Crystal  Symmetry  Case  Functional  Remark  Reciprocal of the direction-averaged inverse hole effective mass [m_0]
BaAl2ZrO6  P4/mmm  -  AM05  -  1.890
MgAgAlTe3  Cm  -  TASK  -  0.686
Fe1 La2 Li1 O6  R3̄  under biaxial strain of -3% in the (112̄0) plane  r2SCAN+rVV10  not the ground state; doubtful  1.133
YOF  P63/mmc  -  r2SCAN  doubtful  3.068